First-principles data

According to PET-OMat-S (machine-learned potential), Sc2N [R-3m, No. 166] (remark: without LO-TO splitting) has a highest zone-center phonon of 464 cm-1.

At the HSE06+D3(BJ) level, uzonite (As4S5) (at 2 GPa) (remark: without LO-TO splitting) shows a highest zone-center phonon of 409 cm-1.

According to PBE0, RbYRuH6 [F-43m, No. 216] (remark: without LO-TO splitting) has a highest zone-center phonon of 1789 cm-1.

At the HSE level, YGeS [P4/nmm, No. 129] (remark: without LO-TO splitting) shows a highest zone-center phonon of 280 cm-1.

At the GGA-PBEsol level, Cu3Sn [I4/mmm, No. 139] (remark: without LO-TO splitting) shows a highest zone-center phonon of 208 cm-1.

At the GGA-PBEsol level, Cd3Zn3S2Te4 [Cm, No. 8] (remark: without LO-TO splitting) shows a highest zone-center phonon of 280 cm-1.

According to PET-OMat-S (machine-learned potential), Pb3CdSnS5 [R3m, No. 160] (under uniaxial strain of +0.5% in the [0001] direction) (remark: without LO-TO splitting) has a highest zone-center phonon of 240 cm-1.

According to r²SCAN, monoclinic HfO2 [P21/c, No. 14] (at 4 GPa) (remark: without LO-TO splitting) has a highest zone-center phonon of 779 cm-1. Experiment gives HfO2 (monoclinic, P21/c) at ambient pressure a highest zone-centre phonon of 774 cm⁻¹ (highest Raman-active mode, Raman spectroscopy).

According to PET-OMat-S (machine-learned potential), ThSi2-type YSi2 (ε_biax = +1.5% in the (001) plane) (remark: without LO-TO splitting) has a highest zone-center phonon of 395 cm-1.

According to r²SCAN, Sc5Co4Ni [P4/mmm, No. 123] (under uniaxial strain of +0.8% in the [100] direction) (remark: without LO-TO splitting) has a highest zone-center phonon of 304 cm-1.

According to r²SCAN, Mg4HfSiO8 [F-43m, No. 216] (remark: without LO-TO splitting) has a highest zone-center phonon of 850 cm-1.

According to EAM (force field), TiPt6Pd [P4/mmm, No. 123] (ε_biax = -2% in the (001) plane) (remark: without LO-TO splitting) has a highest zone-center phonon of 259 cm-1.

According to GGA-PBEsol, InMoO4F [C2/m, No. 12] (under uniaxial strain of -3% in the [001] direction) (remark: without LO-TO splitting) has a highest zone-center phonon of 978 cm-1.

According to EAM (force field), PdCu2 [C2/m] (at 4 GPa) (remark: without LO-TO splitting) has a highest zone-center phonon of 262 cm-1.

At the PET-MAD-S 1.6 (machine-learned potential) level, SnHgTeSe [Cm] (remark: without LO-TO splitting) shows a highest zone-center phonon of 159 cm-1.

At the r²SCAN level, Mg3Y2La [P4/mmm, No. 123] (fixed Mg3Y2Sc cell) (remark: without LO-TO splitting) shows a highest zone-center phonon of 250 cm-1.

At the rVV10 level, Sn2S3Se [P-1] (+1.6% biaxial strain in the (100) plane) (remark: without LO-TO splitting) shows a highest zone-center phonon of 290 cm-1.

At the r2SCAN+D3(BJ) level, Ba2SrCaO4 [P2/m, No. 10] (shear strain of +5.4% between the [100] and [010] directions) (remark: without LO-TO splitting) shows a highest zone-center phonon of 447 cm-1.

At the rVV10 level, ZrNb2Te6 [P-31m, No. 162] (remark: without LO-TO splitting) shows a highest zone-center phonon of 228 cm-1.

At the PET-OMAD-S+D3(BJ) (machine-learned potential) level, CsCdSb [P63/mmc, No. 194] (remark: without LO-TO splitting) shows a highest zone-center phonon of 173 cm-1.

At the DFT-LDA level, CaGe [Cmcm] (on the lattice of CaSn) (remark: without LO-TO splitting) shows a highest zone-center phonon of 164 cm-1.

At the GGA-PBEsol level, Sc2YAl2N5 [R3m] (-1.5% biaxial strain in the (0001) plane) (remark: without LO-TO splitting) shows a highest zone-center phonon of 710 cm-1.

At the GGA-PBEsol level, LaPtGa3 [I4mm, No. 107] (remark: without LO-TO splitting) shows a highest zone-center phonon of 224 cm-1.

At the DFT-LDA level, AgNCO [Cmcm] (-1% biaxial strain in the (100) plane) (remark: doubtful: it relaxed to a cell whose proportions differ from the given one's by over 8%; without LO-TO splitting) shows a highest zone-center phonon of 2178 cm-1.

At the SevenNet-l3i5+D3(BJ) (machine-learned potential) level, H2P2ZrO6 [P-3m1, No. 164] (remark: without LO-TO splitting) shows a highest zone-center phonon of 2594 cm-1.

According to GGA-PBEsol, Ta2Si [I4/mcm, No. 140] (under uniaxial strain of +2.4% in the [100] direction) (remark: without LO-TO splitting) has a highest zone-center phonon of 443 cm-1.

At the BEEF-vdW level, Ca2MgAsClI2 [Pm, No. 6] (remark: without LO-TO splitting) shows a highest zone-center phonon of 320 cm-1.

At the r²SCAN level, Ca2Ni3As [R-3m] (remark: without LO-TO splitting) shows a highest zone-center phonon of 237 cm-1.

According to HSEsol, TiNiCuIn [F-43m, No. 216] (remark: without LO-TO splitting) has a highest zone-center phonon of 238 cm-1.

According to HSE, Be4Te3Se [Amm2] (+1% biaxial strain in the (010) plane) (remark: without LO-TO splitting) has a highest zone-center phonon of 527 cm-1.

According to HSE, Cd4LaY [F-43m, No. 216] (remark: without LO-TO splitting) has a highest zone-center phonon of 171 cm-1.

According to PET-OMAD-S (machine-learned potential), HfNi5 [Cmmm, No. 65] (ε_biax = -1.5% in the (100) plane) (remark: without LO-TO splitting) has a highest zone-center phonon of 273 cm-1.